Calculated properties

Q: What does PET-MAD-S 1.6 (machine-learned potential) give for Al2InAs3 (P3m1)?
A: The volume is 24.7 Å³ per atom.